First-principles data

Within r2SCAN+rVV10, a substrate-free cubic CeO2 film (Fm-3m fluorite phase, (100) orientation, 5 cation layers) (no adsorbates) (remark: the same calculation in HSE06 missed its lab check; the k-mesh can miss a band edge) is found to have an ionisation energy (from the bulk band edge, mean of both faces) of 7.55 eV.

an isolated neutral O–Rb atom pair (lowest-energy electronic solution found) was studied in scalar-relativistic r2SCAN, where its energy of the next electron configuration found above the lowest (0.25 Å apart) equals 0.45 eV and its energy of the next electron configuration found above the lowest (2 Å apart) equals 0.69 eV.

The reaction Ru(EtCp)2 → C14H17Ru* + H* (by C-H scission; Ru(EtCp)2 = bis(ethylcyclopentadienyl)ruthenium) at a full inhibitor layer of hexafluoroacetylacetone (enol) (bound by Hhfac → C5HO2F6* + ½ H2; 2.5 per nm²) on bare Ru(0001) (1.57 nm² cell, gas at 10 Pa) was studied in transition-state theory on r2SCAN+rVV10 (remark: not checked against measurements; the inhibitors move aside, over an unknown barrier; with estimated vibrations), where its Arrhenius activation energy of the reaction from the adsorbed state (250 °C) equals 0.63 eV, its log10 of the prefactor of the reaction from the adsorbed state in s⁻¹ (250 °C) equals 12.8, its log10 of the rate constant of the reaction from the adsorbed state in s⁻¹ (250 °C) equals 6.7, its log10 of the reverse rate constant in s⁻¹ (250 °C) equals 5.7 and its log10 of the reaction probability per collision (250 °C) equals -5.5.

Within r2SCAN-D4//ωB97X-D3(BJ), the gas-phase ion-pair formation e⁻ + Zr(NEtMe)4 → Zr(NEtMe)3⁺ (rearranged) + NEtMe⁻ + e⁻ (remark: not checked against measurements) is found to have a thermochemical threshold energy at 0 K of 7.77 eV.

The reaction BH2* → BH* + H* (decomposition of an adsorbed fragment; the group's H moves to a surface Si atom that is three or more bonds from its site, and its B atom bonds to a surface Si atom that is two bonds from its site) at the two atoms of one dimer (Si-BH2 and Si-H) on otherwise clean Si(001)-2×1 with one Ge atom substituted at the nearest equivalent top-layer site that is not bonded to the site (surface supercell of 2.36 nm²) was studied in r2SCAN+rVV10 (remark: this method missed its lab check on barriers; a bare dimer is flat rather than buckled in some state; a spin crossing wasn't calculated; a structure isn't fully relaxed; the surface rearranged as it relaxed), where its activation barrier equals 1.77 eV and its reverse barrier equals 2.38 eV.

gaseous InFCl2 was studied in rev-vdW-DF2//r2SCAN+rVV10 (remark: only r2SCAN+rVV10 has a lab check's verdict), where its dimerisation energy (per dimer, negative if bound) equals -1.77 eV.

The reaction SiH3Cl(g) → SiH3* + Cl* (dissociative adsorption) at two neighbouring top atoms (bare Si and bare Si) on otherwise H-covered 4H-SiC(0001) (0.98 nm² cell) was studied in RPBE//r2SCAN+rVV10 (remark: not checked against measurements; its electronic state is in doubt), where its adsorption energy before reaction (negative if bound) equals 0.15 eV and its reaction energy (from the separated reactants to the product) equals -2.25 eV.

Within ωB97X-D3(BJ), gaseous GaCl3(AsH3) (name: (arsine)trichlorogallium) is found to have a Ga-Cl distance (center to ligand) of 2.148 Å, a Ga-As distance of 2.535 Å, a As-Ga-Cl angle of 100 degrees and a Cl-Ga-Cl angle of 117 degrees.